* ZrCo2Ge [Immm]: r²SCAN magnetic moment 0.50 μB/atom
* KNa2Ag3SbP [R3m]: HISS calculated band gap 1.21 eV
* LiHg2AlSe4 [I-4]: PET-MAD-S 1.6 (machine-learned potential) formation energy -0.76 eV/atom
* Au3Si [I4/mcm]: GGA-PBEsol density 15.44 g/cm³, mean distance to the nearest neighbour 2.624 Å, lattice constant a 5.628 Å, lattice constant c 8.404 Å, mean distance from the Au site to its first shell of neighbours 2.916 Å
* LaScGa2 [P4/mmm], ε_[001] = -1%, uniaxial: r²SCAN lattice constant a 3.562 Å, lattice constant c 7.052 Å, density 6.000 g/cm³, mean distance to the nearest neighbour 2.983 Å, shortest distance from La to its first shell of neighbours 3.270 Å, longest distance from La to its first shell of neighbours 3.562 Å
* β-TiCu3: r²SCAN density of states within about 0.2 eV of the Fermi level 0.617 states/eV per atom
* LaPd2In [R-3m]: LDA+SOC density of states within about 0.2 eV of the Fermi level 0.544 states/eV per atom, mean Fermi velocity 5.442 10⁵ m/s
* MoCu4 [R-3m], lattice parameters set to MoPd4 values: r²SCAN density of states within about 0.2 eV of the Fermi level 0.550 states/eV per atom